Q: What does HSE06-D3(BJ)//r2SCAN+rVV10 give for the etch step (*Si)2(*SiF)SiF + HF(g) → (*Si)2SiF2 + *SiHF (HF breaking the Si-Si dimer bond; doped with P; P in place of a subsurface Si, two bonds from the site) on (2×1) Si(100) with one fluorine atom chemisorbed on each atom of the surface dimers (in-plane cell area of 1.18 nm²) (remark: r2SCAN+rVV10 missed its lab check on barriers; a state is metallic, and so sensitive to the k-mesh; for very heavy doping, and the dopant's effect is uncertain by about 0.1 eV; its electronic state is in doubt)?
A: The ΔE‡ relative to the adsorbed reactants is 1.64 eV, the transition-state energy minus the sum of the isolated reactant energies is 1.33 eV and the reverse activation barrier is 2.59 eV.

Task: estimate the r2SCAN+rVV10 result for the reaction Cl* + H* → HCl(g) (recombinative desorption) at neighbouring atoms of two dimers in one row (Si-Cl and Si-H) on otherwise hydrogen-passivated Si(001)(2×1) with one carbon atom incorporated as the first atom's intradimer neighbour (surface supercell of 2.36 nm²) (remark: this method missed its lab check on barriers; a state with two lone dangling bonds may have a lower, spin-polarized form; the saddle may be that of another motion).
Answer: activation energy Ea 3.22 eV, ΔE‡_rev (adsorbed products) 0.06 eV and ΔE‡_overall, largest rise from any state to a subsequent one, desorption step included 3.32 eV